First-principles data

1. AgPtBa4 (C2/c, no. 15): r2SCAN+rVV10 plasma frequency 2.29 eV, vF,rms 3.43 ×10⁵ m/s, product of resistivity and mean free path 34.1 ×10⁻¹⁶ Ω m², ħω_p,min 2.11 eV, Drude plasma energy (maximum over directions) 2.42 eV, resistivity × MFP along the best axis 31.1 ×10⁻¹⁶ Ω m²
2. Cu5Al2Te7 (C2): r2SCAN+rVV10 plasma frequency 2.88 eV, vF,rms 3.87 ×10⁵ m/s, product of resistivity and mean free path 25.6 ×10⁻¹⁶ Ω m², ħω_p,min 2.68 eV, Drude plasma energy (maximum over directions) 3.05 eV, resistivity × MFP along the best axis 22.6 ×10⁻¹⁶ Ω m²
3. Cu2Ti3 (I4/mmm, no. 139): r²SCAN plasma frequency 3.83 eV, vF,rms 2.64 ×10⁵ m/s, product of resistivity and mean free path 9.71 ×10⁻¹⁶ Ω m², ħω_p,min 2.98 eV, Drude plasma energy (maximum over directions) 4.19 eV, resistivity × MFP along the best axis 8.00 ×10⁻¹⁶ Ω m²
4. InRu2Sc (Fm-3m, no. 225): r²SCAN plasma frequency 5.03 eV, vF,rms 3.61 ×10⁵ m/s, product of resistivity and mean free path 7.61 ×10⁻¹⁶ Ω m², spin polarization of the current -7 %
5. Ga2Ru3Hf (P-3m1, no. 164): r²SCAN plasma frequency 4.34 eV, vF,rms 4.15 ×10⁵ m/s, product of resistivity and mean free path 12.2 ×10⁻¹⁶ Ω m², ħω_p,min 3.78 eV, Drude plasma energy (maximum over directions) 4.60 eV, resistivity × MFP along the best axis 11.2 ×10⁻¹⁶ Ω m²
6. Fe9LaSi4 (I4/mcm, no. 140): r²SCAN plasma frequency 2.60 eV, vF,rms 2.25 ×10⁵ m/s, product of resistivity and mean free path 18.9 ×10⁻¹⁶ Ω m², ħω_p,min 2.44 eV, Drude plasma energy (maximum over directions) 2.90 eV, resistivity × MFP along the best axis 16.2 ×10⁻¹⁶ Ω m²
7. CuPt4Mn3 (Pmmm, no. 47): r²SCAN plasma frequency 4.42 eV, vF,rms 6.89 ×10⁵ m/s, product of resistivity and mean free path 18.3 ×10⁻¹⁶ Ω m², ħω_p,min 3.93 eV, Drude plasma energy (maximum over directions) 5.01 eV, resistivity × MFP along the best axis 14.5 ×10⁻¹⁶ Ω m²
8. Pt5La3 (C2/m, no. 12): r²SCAN plasma frequency 2.19 eV, vF,rms 3.27 ×10⁵ m/s, product of resistivity and mean free path 35.8 ×10⁻¹⁶ Ω m², ħω_p,min 1.95 eV, Drude plasma energy (maximum over directions) 2.57 eV, resistivity × MFP along the best axis 27.5 ×10⁻¹⁶ Ω m²
9. PtTa2Te7 (C2/m, no. 12): r2SCAN+rVV10 plasma frequency 1.21 eV, vF,rms 2.97 ×10⁵ m/s, product of resistivity and mean free path 117 ×10⁻¹⁶ Ω m², ħω_p,min 0.56 eV, Drude plasma energy (maximum over directions) 1.80 eV, resistivity × MFP along the best axis 57.9 ×10⁻¹⁶ Ω m²
10. SnGa2AuBa (I4mm, no. 107): r²SCAN plasma frequency 4.76 eV, vF,rms 7.39 ×10⁵ m/s, product of resistivity and mean free path 17.2 ×10⁻¹⁶ Ω m², ħω_p,min 3.51 eV, Drude plasma energy (maximum over directions) 5.27 eV, resistivity × MFP along the best axis 14.0 ×10⁻¹⁶ Ω m²
11. AgPtBa (P-6m2, no. 187): r²SCAN plasma frequency 3.97 eV, vF,rms 7.16 ×10⁵ m/s, product of resistivity and mean free path 22.4 ×10⁻¹⁶ Ω m², ħω_p,min 2.48 eV, Drude plasma energy (maximum over directions) 4.53 eV, resistivity × MFP along the best axis 16.8 ×10⁻¹⁶ Ω m²
12. Ag3Sc5 (P4/mmm, no. 123): r²SCAN plasma frequency 3.25 eV, vF,rms 3.66 ×10⁵ m/s, product of resistivity and mean free path 18.9 ×10⁻¹⁶ Ω m², ħω_p,min 1.14 eV, Drude plasma energy (maximum over directions) 3.90 eV, resistivity × MFP along the best axis 13.4 ×10⁻¹⁶ Ω m²
13. Pt5Y (Cmmm, no. 65): r²SCAN plasma frequency 4.43 eV, vF,rms 3.51 ×10⁵ m/s, product of resistivity and mean free path 10.7 ×10⁻¹⁶ Ω m², ħω_p,min 3.83 eV, Drude plasma energy (maximum over directions) 4.80 eV, resistivity × MFP along the best axis 9.49 ×10⁻¹⁶ Ω m²
14. Pt2ScSi3 (C2/m, no. 12): r²SCAN plasma frequency 3.60 eV, vF,rms 5.89 ×10⁵ m/s, product of resistivity and mean free path 23.6 ×10⁻¹⁶ Ω m², ħω_p,min 2.19 eV, Drude plasma energy (maximum over directions) 4.71 eV, resistivity × MFP along the best axis 13.9 ×10⁻¹⁶ Ω m²
15. AlNiY4 (F-43m, no. 216): r²SCAN plasma frequency 1.61 eV, vF,rms 1.57 ×10⁵ m/s, product of resistivity and mean free path 32.5 ×10⁻¹⁶ Ω m²
16. IrNi2Sr2 (C2/c, no. 15): r²SCAN plasma frequency 2.67 eV, vF,rms 3.40 ×10⁵ m/s, product of resistivity and mean free path 25.1 ×10⁻¹⁶ Ω m², ħω_p,min 2.22 eV, Drude plasma energy (maximum over directions) 3.23 eV, resistivity × MFP along the best axis 18.8 ×10⁻¹⁶ Ω m²
17. GaIr4Sr2Ge3 (P-4m2, no. 115): r²SCAN plasma frequency 3.90 eV, vF,rms 5.31 ×10⁵ m/s, product of resistivity and mean free path 17.7 ×10⁻¹⁶ Ω m², ħω_p,min 2.72 eV, Drude plasma energy (maximum over directions) 4.37 eV, resistivity × MFP along the best axis 14.2 ×10⁻¹⁶ Ω m²
18. InPd8Mn2 (C2/m, no. 12): r²SCAN plasma frequency 3.78 eV, vF,rms 5.32 ×10⁵ m/s, product of resistivity and mean free path 20.1 ×10⁻¹⁶ Ω m², ħω_p,min 3.26 eV, Drude plasma energy (maximum over directions) 4.22 eV, resistivity × MFP along the best axis 16.4 ×10⁻¹⁶ Ω m²
19. Sn4Au3IrBa2 (P-4m2, no. 115): r²SCAN plasma frequency 4.42 eV, vF,rms 6.07 ×10⁵ m/s, product of resistivity and mean free path 16.4 ×10⁻¹⁶ Ω m², ħω_p,min 2.76 eV, Drude plasma energy (maximum over directions) 5.05 eV, resistivity × MFP along the best axis 12.3 ×10⁻¹⁶ Ω m²
20. Au5Pd6Zr (Cmmm, no. 65): r²SCAN plasma frequency 4.22 eV, vF,rms 5.70 ×10⁵ m/s, product of resistivity and mean free path 17.2 ×10⁻¹⁶ Ω m², ħω_p,min 4.07 eV, Drude plasma energy (maximum over directions) 4.49 eV, resistivity × MFP along the best axis 16.2 ×10⁻¹⁶ Ω m²
21. Sc12Ni5Sb (Immm): r²SCAN plasma frequency 1.68 eV, vF,rms 1.67 ×10⁵ m/s, product of resistivity and mean free path 33.4 ×10⁻¹⁶ Ω m², ħω_p,min 1.45 eV, Drude plasma energy (maximum over directions) 1.93 eV, resistivity × MFP along the best axis 29.7 ×10⁻¹⁶ Ω m²
22. Hf6Zr2N (Fm-3m): r²SCAN plasma frequency 4.33 eV, vF,rms 3.95 ×10⁵ m/s, product of resistivity and mean free path 11.0 ×10⁻¹⁶ Ω m²
23. MnZn2AgSe4 (I-42m, no. 121): r²SCAN plasma frequency 2.23 eV, vF,rms 3.74 ×10⁵ m/s, product of resistivity and mean free path 39.9 ×10⁻¹⁶ Ω m², ħω_p,min 1.78 eV, Drude plasma energy (maximum over directions) 2.43 eV, resistivity × MFP along the best axis 34.0 ×10⁻¹⁶ Ω m²
24. RuTa2Hf2 (I4/mmm, no. 139): r²SCAN plasma frequency 5.11 eV, vF,rms 4.17 ×10⁵ m/s, product of resistivity and mean free path 8.41 ×10⁻¹⁶ Ω m², ħω_p,min 2.72 eV, Drude plasma energy (maximum over directions) 5.96 eV, resistivity × MFP along the best axis 6.33 ×10⁻¹⁶ Ω m²